Computed values

arsenic vacancy with H added, close to the interface between Al2O3 and As-terminated GaAs(001), 0.7 Å into the GaAs from interface 1, the upper As-terminated (001) face of GaAs against Al2O3
functional: HISS
remark: one site in one model; a metastable level in HSE06; the glass itself may hold the carrier; its depth differs with its charge; the same calculation in HSE06 missed its lab check
(+2/+1) charge transition level above the VBM of GaAs: 0.83 eV

near-interface H_i at the GaAs(001)/pseudomorphic In0.5Ga0.5P interface, 5.3 Å into the In0.5Ga0.5P from interface 1, bonded to 1 P at charge +1, bonded to 1 Ga at charge -1
functional: HISS
remark: one site in one model; its depth differs with its charge; the same calculation in HSE06 missed its lab check
(+1/-1) charge transition level above the VBM of GaAs: 1.08 eV

arsenic vacancy (V_As) close to the interface of gallium-terminated GaAs(001) with HfO2, 4.7 Å into the GaAs from interface 1, the upper cation-terminated (001) face of GaAs against HfO2, at a site bonded to 4 Ga
functional: r²SCAN
remark: one site in one model; the defect moves or rebonds away from this site; not converged with the cell's size; the same calculation in HSE06 missed its lab check
(-1/-3) charge transition level above the VBM of GaAs: 0.73 eV